Simulation summary

[r2SCAN meta-GGA] triclinic V6ZrBiSr4O22 (space group P1): incompressibility = 74 GPa
[r2SCAN meta-GGA] orthorhombic Al5Ni2Ho (space group Immm): V/N = 16 Å3/atom
[r2SCANh] triclinic Al15GaMg24N32 (space group P1): magnetic moment per atom = 0.0 μB/atom
[r2SCAN+rVV10] hexagonal PtBa (space group P63/mmc), (20-21) surface plane: surface energy per unit area = 0.9 J/m^2
[r2SCAN+rVV10] orthorhombic Hf3Sc2Ge4 (space group Pnma) (remark: the magnetic order is undecided): maximum atomic magnetic moment μ_max = 0.13 Bohr magnetons, μ0M = 0.06 T, absolute DOS spin polarization at EF = 6 %, energetic preference for ferromagnetism over the lowest-lying alternative ordering = 1 meV per magnetic atom
[RPBE] rhombohedral Ti4CH3 (space group R-3m), (0001) surface plane: RPBE-calculated nitrogen adsorption energy ΔE_N* = -2.96 eV
[r2SCAN meta-GGA] tetragonal Zr8Mg (space group I4/mmm), (110) surface plane: Ead (intact H2O, r2SCAN) = -0.88 eV
[r2SCAN meta-GGA] hexagonal CuErSi (space group P63/mmc): D_calc = 7.99 g cm⁻³, E_compound − E_competing phases = -58 meV atom⁻¹, DOS at EF = 0.35 per eV per atom
[r2SCAN+rVV10, for its lowest face] orthorhombic Mn2LaGeN (space group Cmcm): specific surface energy = 1.35 J/m^2, ionization potential of the surface = 3.74 eV
[the study of a defect (r2SCAN, against HSE06's band edges)] 4H-SiC (space group P63mc), Cd-for-Si substitution (Cd_Si): E_f(defect) at EF = (EV + EC)/2 for the most favorable chemical potentials = 5.30 eV, formation energy of the defect on its preferred site (Fermi level at midgap, most favourable chemical potentials) = 5.30 eV
[HSE06 hybrid DFT] monoclinic WTeO6 (space group P21/c): calculated direct band gap = 3.45 eV, calculated electronic band gap Eg with SOC included = 3.42 eV
[HSE06 (on a learned potential's structures, which DFT didn't relax again where its forces were small, with any size correction from that potential's own relaxations, and in HSE06's lattice)] monoclinic TaMnCa2O6 (space group P21/m): HSE06-calculated migration energy Em of H_i along the easiest route = 0.676 eV
[r2SCAN+U] orthorhombic V2SrO6 (space group Pnma): magnetic moment per atom = 0.0 μB/atom
[r2SCAN+rVV10] monoclinic Hf3Sr2O8 (space group C2/m), (100) surface plane: ionisation energy = 3.7 eV
[r2SCAN meta-GGA] orthorhombic Rh2Mo (space group Pnma), (100) surface plane: surface energy per unit area = 2.8 J/m^2
[r2SCAN+rVV10] Ag2CuPTe4 (space group I-4), (103) surface: surface energy per unit area = 0.5 J/m^2
[r2SCAN meta-GGA] cubic Hf3LiAs4 (space group Pm-3m): V/N = 20 Å3/atom
[r2SCAN+rVV10] trigonal Pb2GeTeSe2 (space group P3m1): D_calc = 7.51 g cm⁻³, E_compound − E_competing phases = 40 meV atom⁻¹, cohesive energy = 3.44 eV per atom
[r2SCAN+rVV10] Sc4GaS3 (space group I4/mmm): calculated E_gap = 0.0 eV
[r2SCAN+rVV10] monoclinic EuSbO4 (space group P21/c): modulus of rigidity (G) = 71 GPa, elastic modulus (E) = 185 GPa
[r2SCAN meta-GGA] hexagonal Y5Sb3 (space group P63/mcm): incompressibility = 70 GPa
[HSE06+D3] tetragonal Hg4MgTe5 (space group I-4m2): calculated direct band gap = 0.60 eV, calculated electronic band gap Eg with SOC included = 0.31 eV, D_calc = 7.33 g cm⁻³, E_compound − E_competing phases = 17 meV atom⁻¹
[r2SCAN meta-GGA] NbBe (space group Cmcm): magnetic moment per atom = 0.0 μB/atom
[r2SCAN+rVV10] tetragonal Al2ZnTe4 (space group I-4): ΔE for the lowest-energy site swap of two unlike atoms = 0.30 eV
[r2SCAN meta-GGA] monoclinic CaYO4 (space group Cm): magnetic moment per atom = 0.0 μB/atom
[r2SCAN+U+rVV10] trigonal NiSrTeO6 (space group P312), (11-22) surface plane (remark: a learned potential puts a cut that couldn't be used 0.14 J/m² lower): electron affinity Eea calculated with a semilocal XC functional = 5.15 eV, IE (semilocal DFT) = 7.10 eV
[r2SCAN meta-GGA] orthorhombic BeGeN2 (space group Pna21), (210) surface plane (remark: may be polar): surface energy per unit area = 2.3 J/m^2
[r2SCAN+D4] rhombohedral ZrB (space group R-3m): V/N = 14 Å3/atom
[HSE06 hybrid DFT] rhombohedral HfZnO3 (space group R3c): calculated direct band gap = 5.38 eV
[r2SCANh] Ru2Ge3 (space group P-4c2): formation energy per atom = -0.4 eV per atom
[r2SCAN+U] Sr2NiWO6 (space group I4/m), (100) surface (remark: with the H2O split): cation-site H2O adsorption energy = -2.09 eV, adsorption energy difference (CO minus H2O) at a metal or metalloid cation site = 1.78 eV
[r2SCAN (on a learned potential's structures, which DFT didn't relax again where its forces were small, with any size correction from that potential's own relaxations)] cubic Y2O3, ion: Cu, by: interstitial, directions: 1: copper interstitial migration energy along the most favorable pathway = 0.831 eV